- Si0.5Ge0.5(100)-(2×1), with one H on each dimer atom, reaction Si-H* + GaMe3 → Si-GaMe2* + CH4 (ligand exchange on a hydrogen-ended surface), 1.22 nm² cell: transition-state theory on rev-vdW-DF2//r2SCAN+rVV10 (remark: not checked against measurements; one random arrangement of the alloy) log10 of the reaction rate per free site in s⁻¹ from the gas at 1 Torr and 100 °C -8.6, log10 of the reaction rate per free site in s⁻¹ from the gas at 1 Torr and 200 °C -6.8, log10 of the reaction rate per free site in s⁻¹ from the gas at 1 Torr and 300 °C -5.6, log10 of the reaction rate per free site in s⁻¹ from the gas at 1 Torr and 400 °C -4.7, common logarithm of the rate constant in s⁻¹ for the adsorbed reactant to cross the barrier at 100 °C -1.3, common logarithm of the rate constant in s⁻¹ for the adsorbed reactant to cross the barrier at 200 °C 1.6
- Lu-doped wurtzite GaN with Lu on 8.33% of cation sites, (0001) film, +1% biaxial strain, one Ga44Lu4N48 SQS: r2SCAN+rVV10 (remark: not checked against measurements) √(C33^D/ρ) 7.21 km/s
- molecularly adsorbed cyclohexa-1,3-diene on rhodium (211), chd: 1,3-cyclohexadiene: detailed balance with unit sticking on r2SCAN+rVV10//rev-vdW-DF2 (remark: the same calculation in rev-vdW-DF2 missed its lab check on binding energies; the slab's lower magnetic state isn't used) log10 of the desorption rate constant in s⁻¹ at 200 °C -17.1, log10 of the desorption rate constant in s⁻¹ at 300 °C -11.1, log10 of the desorption rate constant in s⁻¹ at 400 °C -6.8
- CH3C(CH3)CH3/HfN(100) with mixed Hf/N termination: rev-vdW-DF2 (remark: the program warned about an electronic state) shortest adsorbate-to-substrate C–Hf bond distance 2.36 Å, C–C bond distance in the adsorbate 1.53 Å